DFT results

Within DD-RSH-CAM, a neutral O vacancy (V(O)) in NaCd2GaO4 [I-42m] (40-site supercell) is found to have a computed max. energy gap near E_F of 3.209 eV and a computed energy gap between occupied and unoccupied states of 3.209 eV. Within DFT-HSE06, InGaBP3 [Cm] is found to have a computed max. energy gap near E_F of 1.216 eV and a computed energy gap between occupied and unoccupied states of 1.216 eV.